First-principles data

With DFT-PBEsol, we obtain for a periodic (001) heterostructure of alternating BaTiO3 and CaTiO3 perovskite layers (repeating sequence of 1 then 1 cation planes, unstressed cell) (remark: not checked against measurements) an energy measured from the phase-separated perovskites 0.5 BaTiO3 + 0.5 CaTiO3 of 149.9 meV per formula unit.